Formula & System & Method & Remark & Result \\
\hline
α-cristobalite SiO2(101) with 4.9 single silanols per nm² & band of the bend of OH bonded to Si (mixed with the Si-O stretch of OH bonded to Si; the higher in wavenumber of 2 such; one mode per cell) at the reacting site after the step O-H* + HfCl4 → O-HfCl3* + HCl, 1.6 nm² cell & r2SCAN+rVV10 & the product may have lower forms & share of the named motion in the band 58 % \\
hydroxyl-covered wurtzite-type ZnO(0001) bearing 5.6 bridge-bonded OH groups per square nanometer & surface O atom (bonded to H and 2 Zn; donating an H bond to O; 0.1 Å above the adsorbate-free surface's top heavy atom) beside the adsorbed product of the step O-H* + Ga(NMe2)3 → O-Ga(NMe2)2* + HNMe2, adsorbed at an areal density of 0.92/nm² & r2SCAN on r2SCAN+rVV10 geometries & the slab has an unscreened polarization field; the product may have lower forms; less sure, as electrons probably drifted into a level that the hole pulls down & Bader charge of O (with the core hole, counting its charge) -0.82 e \\
gas-phase protolysis SiH(N(CH3)2)3 + HCOOH → Si(N(CH3)2)3(OCHO) + H2 & - & PBE0-D3(BJ)//ωB97X-D3(BJ) & the same calculation in ωB97M-V missed its lab check on activation energies & activation enthalpy at 298 K (from separated reactants, singlet path) 98.2 kJ/mol \\
the reaction CH3CH(CH3)OH* → CH3C(CH3)OH* + H* on Ru(0001) precovered with 1.9 chd per nm² & 1.59 nm² cell, chd: 1,3-cyclohexadiene & rev-vdW-DF2 & this method missed its lab check on clean surfaces' barriers; the clean surface's cell may differ in width & energy of the transition state less that on the clean surface, both relative to the gas 0.20 eV \\
amorphous indium gallium zinc oxide with an atomic ratio of In:Ga:Zn = 1:1:2 & O atom (bonded to 1 Ga and 2 Zn; to 2 Ga and 1 Zn without the defect; 3.49 Å from the defect) at interstitial H (charge +1; as a hydroxyl; nearest metals Ga at 2.5 Å, Zn at 2.6 Å, Ga at 2.7 Å, In at 2.7 Å and In at 2.8 Å) & r²SCAN & such values missed their lab check; a learned potential made the glass; includes a lasting rearrangement of the glass & quadrupole coupling C_Q of ¹⁷O 5.33 MHz; field-gradient asymmetry η 0.28 \\
non-crystalline ZrSiO$_{4}$ & one Ar atom, at one cell's bottleneck, in a ring of 5 Zr, 4 Si and 9 O atoms, centred 1.83 Å from the nearest atom of the undisturbed glass, closest contact Ar to O 2.57 Å & transition-state theory on r2SCAN+rVV10 & not checked against measurements; a learned potential made the glass; bonds of the glass change; uncertain by an order of magnitude or more; a real film may be far more permeable & log10 of the permeability in mol/(m s Pa) (that cell's, dilute gas, 25 °C) -42.5; log10 of the permeability in mol/(m s Pa) (that cell's, dilute gas, 200 °C) -32.0; log10 of the permeability in mol/(m s Pa) (that cell's, dilute gas, 400 °C) -26.6; log10 of the permeability in mol/(m s Pa) (that cell's, dilute gas, 900 °C) -21.2 \\
quartz-type germania & defect pair of substitutional yttrium on the germanium site and substitutional fluorine on the oxygen site (Y$_{\mathrm{Ge}}$–F$_{\mathrm{O}}$), charge-state-specific ground-state geometry & DD-r2SCAN & the supercell may bias an open shell's anisotropy; not checked against measurements & lowest principal value of the elastic dipole (positive if it expands the crystal) (charge +1, Fermi level at the valence band top) -2.9 eV; middle principal value of the elastic dipole (positive if it expands the crystal) (charge +1, Fermi level at the valence band top) 2.9 eV; highest principal value of the elastic dipole (positive if it expands the crystal) (charge +1, Fermi level at the valence band top) 7.8 eV \\
gas-phase abstraction Sc(MeCp)3 + OH → Sc(cyclo[C(CH2)CHCHCHCH])(MeCp)2 + H2O & - & PW6B95-D3(BJ)//ωB97X-D3(BJ) & the same calculation in ωB97M-V missed its lab check on transition metals' reaction enthalpies & reaction enthalpy at 298 K -140.3 kJ/mol \\